formula; symmetry; functional; elastic stiffness coefficient c44 [GPa]; VRH Poisson's ratio; speed of sound (longitudinal, polycrystalline) [km s⁻¹]; transverse sound velocity vt of the polycrystalline aggregate [km s⁻¹]; ΘD (elastic) [K]
Ca₂CuN₂; I4/mmm, No. 139; PET-MAD-S 1.6 (machine-learned potential); 33.06; 0.295; 6.307; 3.400; 454.0